DFT results

## (0001) surface of α-quartz SiO<sub>2</sub> with 9.7 F per nm², etch step (*O)SiF3 + Cl(g) → *O• + SiClF3(g) (Cl• breaking the last Si-O back bond, from the Si side; once the site has reacted with 1 HF), lateral cell area of 1.44 nm²
r2SCAN+rVV10 results
Si-Cl separation at the saddle point (bond formed in the reaction): 2.07 Å
Si-O separation at the saddle point (bond broken in the reaction): 1.97 Å
ν<sub>imag</sub> of the transition state (lower bound): 234 cm^-1

## Bi-substituted rutile TiO<sub>2</sub> with interstitial hydrogen (16-f.u. supercell, 1 Bi_Ti, 1 H_i), lowest-energy configuration found, zero stress, space group P1
r2SCAN+rVV10 results
remark: not checked against measurements; the rutile cell can't hold a distortion that may lower it
fractional contribution of oxygen to the valence band edge: 0.59
fractional contribution of bismuth to the valence band edge: 0.25
fractional contribution of titanium to the valence band edge: 0.16
titanium character of the conduction-band-edge states: 0.95
oxygen character of the conduction-band-edge states: 0.05